Calculated properties

1. ordered Sc0.5In0.5N [P3m1]: PET-OMAD-S (machine-learned potential) average volume per atom 15 Å3/atom
2. NiTi martensite, neutral titanium monovacancy, 24-atom simulation cell, -1.5% equibiaxial strain parallel to (010): DFT (PBE) average nearest-neighbor outward relaxation at the defect site -0.037 Å, maximum displacement of a host atom from its unrelaxed position 0.210 Å
3. chalcopyrite copper gallium disulfide(110) surface [I-42d], 5.6 Å thick film: DFT (PBE) (remark: doubtful: it includes the strain energy of another functional's geometry) γ_surf 0.4 J/m2
4. high-pressure rhombohedral KO3Cl, barium substitutional on potassium, 1 of 7 replaced: DFT (PBEsol) (remark: doubtful: the moment doesn't fit the electron count, so bands are partly filled on this k-mesh) net spin magnetization integrated over the cell 0.560 Bohr magnetons, max. atomic spin moment ms 0.041 Bohr magnetons
5. HfZr2N4 [Imma]: WC computed bandgap 0.6 eV
6. MnP-type iron monophosphide(100) surface, 7.6 Å thick film: DFT (PBEsol) (remark: not the ground state) computed bandgap 0.0 eV
7. AlGaO3(11-20) surface [R3c], 7.3 Å thick film: PBEsol+D3(BJ) valence band maximum below the vacuum level 7.0 eV
8. merenskyite (palladium ditelluride), molybdenum substitutional on palladium, 16.7% Mo doping, -1% biaxial strain in the (0001) plane: DFT (PBEsol) a-axis lattice constant 3.999 Å, lattice constant c 5.282 Å, average bond length at the dopant site (6 nearest neighbors) 2.718 Å, relative change in mean atomic volume 2.852 %